Calculated properties

orthorhombic La3FeC3 in Cmcm, (001) slab, 13.6 Å thin film; HSE06 hybrid DFT; net magnetization 0.29 μB/atom
hexagonal Co3PdNi2 in P-6m2, (11-20) slab, 5.1 Å thin film; HSE06 hybrid DFT (remark: doubtful: the run may have ended in a false, metastable or unconverged electronic or spin state); net magnetization 1.42 μB/atom
NbRh, film with its surfaces parallel to the (001) planes, ~11 Å thick, outermost Nb replaced by V; GGA-PBEsol; net magnetization 0.29 μB/atom
SrRh2O6 in P-31m, (11-20) surface, 10.4 Å film; GGA-PBEsol; net magnetization 0.06 μB/atom
cubic Ta2MnFe in Fm-3m, (110) slab, 4.3 Å thin film; r2SCAN+SOC; net magnetization 0.63 μB/atom
monoclinic FeCo6Ga3 in P21/m; vdW-DF-cx; net magnetization 0.94 μB/atom
tetragonal Fe6PtPdNi2 in P4mm, (110) slab, 7.5 Å thin film; BEEF-vdW; net magnetization 1.92 μB/atom
monoclinic TiMnO4 in P2/c, (001) slab, 9.7 Å thin film; r2SCAN+rVV10 (remark: not the ground state); net magnetization 0.50 μB/atom
monoclinic Co3Pt2Ni4 in C2/m; GGA-PBEsol; net magnetization 0.97 μB/atom
MgVI4 in P2/m, sheet, 1 layer; r2SCAN+D3(BJ); net magnetization 0.50 μB/atom
VFe2Pt3 in P4/mmm, (101) surface, 10.5 Å film; r2SCAN meta-GGA (remark: doubtful); net magnetization 1.30 μB/atom
tetragonal Ru4CoAl5 in P4/mmm, (110) slab, 4.2 Å thin film; r2SCAN meta-GGA; net magnetization 0.41 μB/atom
Sr2NiO3Cl, (100) film, about 8 Å thick; optPBE-vdW; net magnetization 0.14 μB/atom
Rh2CoAl, (11-20) film, about 8 Å thick; WC; net magnetization 0.38 μB/atom
rhombohedral LaFe2Si in R3m, (11-20) slab, 3.9 Å thin film; r2SCAN meta-GGA; net magnetization 1.24 μB/atom
trigonal NiRe2O8 in P-3m1; vdW-DF2; net magnetization 0.18 μB/atom
monoclinic FeCr2S4 in C2/m, (010) slab, 4.7 Å thin film; GGA-PBEsol; net magnetization 0.20 μB/atom
tetragonal Ni2AuCu in I-4m2, (100) slab, 5.5 Å thin film; GGA-PBEsol (remark: doubtful); net magnetization 0.23 μB/atom
cubic CmO2 in Fm-3m; PBEsol+SOC; net magnetization 1.87 μB/atom
cubic HfMnIr2 in Fm-3m; r2SCAN meta-GGA; net magnetization 1.25 μB/atom
trigonal Fe2Co2PtNi in P-3m1, (10-10) slab, 14.0 Å thin film; HSEsol; net magnetization 1.91 μB/atom
tetragonal Ta3Mo2Fe in P4/mmm, (101) slab, 9.0 Å thin film; GGA-PBEsol; net magnetization 0.03 μB/atom
monoclinic MgMn2Cl6 in C2/m, freestanding sheet, 2 ML; rVV10 (remark: not the ground state); net magnetization 1.11 μB/atom
VTe4 in P4/nbm, sheet, 1 layer; DFT-LDA; net magnetization 0.23 μB/atom